With DFT (r2SCAN), we obtain for hexagonal ScTaN2 (No. 194) a density of 9.83 g/cm³ and a cohesion energy of 7.26 eV per atom.
With rev-vdW-DF2, we obtain for CdZnTe2 (R3m) a density of 5.62 g/cm³ and a formation energy with respect to competing phases of 17 meV/atom.
Calculations on RbFeSe2 (I-4m2) with DFT (r2SCAN) yield a density of 4.54 g/cm³, a formation energy with respect to competing phases of 101 meV/atom and a cohesion energy of 3.47 eV per atom.
Calculations on trigonal RbAuC8 (No. 156) with r2SCAN+rVV10 yield a density of 3.91 g/cm³, a formation energy with respect to competing phases of 106 meV/atom, a cohesion energy of 6.59 eV per atom and a N(EF) of 0.01 per eV per atom.